| crystal | space group | system | theory | remark | surface energy per unit area [J/m2] |
|---|---|---|---|---|---|
| Os-Ir compound OsIr2 | I4/mmm, No. 139 | (105) surface plane | r2SCAN+rVV10 | - | 3.51 |
| Cs3TiS3 | C2/m | (11-1) surface | r2SCAN meta-GGA | - | 0.19 |
| Hf5GaGe3 (hafnium gallium germanide) | P6_3/mcm, No. 193 | (11-22) surface plane | r2SCAN meta-GGA | - | 1.72 |
| half-Heusler ScPtSb | F-43m | (111) surface | r2SCAN meta-GGA | may be polar | 1.54 |
| Ni2PtRhO8 (nickel platinum rhodium oxide) | P2/m, No. 10 | (10-1) surface plane | r2SCAN meta-GGA | - | 0.74 |
| AgBiS2 (silver bismuth sulfide) | P4/mmm, No. 123 | (211) surface plane | r2SCAN+rVV10 | perhaps lowered by a distortion | 0.45 |
| Al5As3S3 | I2_12_12_1, No. 24 | (031) surface plane | r2SCAN+rVV10 | - | 0.86 |
| CuNbO40Pb7Ti15 | Cm, No. 8 | (110) surface plane | r2SCAN meta-GGA | - | 0.65 |
| Sr3CaTa2O9 (strontium calcium tantalum oxide) | P2_1/c, No. 14 | (10-1) surface plane | r2SCAN meta-GGA | - | 1.15 |
| C4GaNSi4 | C2, No. 5 | (211) surface plane | r2SCAN meta-GGA | may be polar | 2.92 |
| Li-Ga-Sn compound LiGaSn | P6_3mc, No. 186 | (10-11) surface plane | r2SCAN meta-GGA | - | 0.71 |
| Th-Ru-Be compound ThRu2Be2 | Fddd, No. 70 | (111) surface plane | r2SCAN meta-GGA | - | 1.61 |
| As7Te2Zn12 | C2/m, No. 12 | (110) surface plane | GGA-PBEsol | - | 0.46 |
| F23InK8Mg7O | P4mm, No. 99 | (001) surface plane | r2SCAN+rVV10 | - | 0.71 |
| CaBiZnVO6 | P21 | (001) surface | r2SCAN meta-GGA | perhaps lowered by a distortion | 0.58 |
| Cu-Al-Sn compound Cu24Al7Sn | Imm2, No. 44 | (011) surface plane | r2SCAN meta-GGA | - | 1.50 |
| CaGe2NiO6 | C2/c, No. 15 | (11-1) surface plane | r2SCAN+U | - | 1.13 |
| HfTi2N3 (hafnium titanium nitride) | Immm, No. 71 | (001) surface plane | r2SCAN meta-GGA | - | 1.54 |
| La2Pt2O7 (lanthanum platinum oxide) | Fd-3m, No. 227 | (110) surface plane | GGA-PBEsol | may be polar | 1.29 |
| Sc-Ga-Al compound ScGa3Al2 | P-4m2, No. 115 | (001) surface plane | r2SCAN meta-GGA | - | 0.74 |
| BaCu2Si (barium copper silicide) | P6_3/mmc, No. 194 | (11-24) surface plane | r2SCAN meta-GGA | - | 0.87 |
| SrSnAs2 (strontium tin arsenide) | R-3m, No. 166 | (10-14) surface plane | r2SCAN+rVV10 | - | 0.53 |
| MgWN2 | P63/mmc | (10-10) surface | r2SCAN meta-GGA | - | 2.75 |
| Cs5Ge3 | C2 | (102) surface | r2SCAN meta-GGA | - | 0.09 |